Q: What does RPA@r2SCAN give for tetragonal calcium tantalum oxide (Ca$_2$TaO$_4$) (I4/mmm)?
A: The ΔH$_f$ is -2.96 eV atom⁻¹.

Task: estimate the DD-r2SCANH result for orthorhombic CTe$_2$ (Pnma).
Answer: theoretical band gap 2.02 eV